Computed values

| formula | system | functional | remark | Ea,des of the gaseous product at 250 °C (Arrhenius) [eV] | log10 of the prefactor of desorption of the gaseous product in s⁻¹ at 250 °C | log10 of the first-order rate constant for desorption of the gaseous product in s⁻¹ at 250 °C |
|---|---|---|---|---|---|---|
| a-SiO2 (4.1 OH/nm²) | reaction C4H12NOSi* + H* → C4H13NOSi at a full inhibitor layer of bis(dimethylamino)dimethylsilane (bound by SiMe2(NMe2)2 + H* → SiC4H12N* + C2H7N; 2.1 per nm²), 1.45 nm² periodic slab model | transition-state theory on r2SCAN+rVV10 | this method missed its lab check on layers' densities and losses; one patch of a glass that a learned potential made; the adsorbed product is no minimum; the slab has a lower form | 0.50 | 17.8 | 13.0 |